Calculated properties

Compound & Case & Method & Remark & ²⁷Al isotropic hyperfine coupling constant [MHz] & b(²⁷Al) = (A_∥ − A_iso)/2 [MHz] \\
\hline
sapphire (alumina) & complex of a Cl-for-O substitution and a Ga-for-Al substitution (ClO–GaAl), charge +2, spin 1/2, about C1 symmetry, nucleus: Al with 6 O at 1.81 to 2.02 Å, 1.86 Å from the atom with the most spin & r2SCAN on HSE06 geometries & the isotropic part lacks core polarization & -22.4 & 0.55 \\